MoSiAs in P4/nmm by MACE-MPA-0 (machine-learned potential) → lowest zone-center optical phonon frequency (negative if imaginary) 118.7 cm⁻¹